DFT results

Calculations on the (ethylcyclopentadienyl)(cyclo[CH2CH2CHCHCH2CHCHCH])Rh fragment on Rh(100) with rev-vdW-DF2 (remark: a bond is so stretched that an adsorbate may be little more than its pieces) yield a longest rhodium-carbon bond length in the adsorbate of 2.17 Å.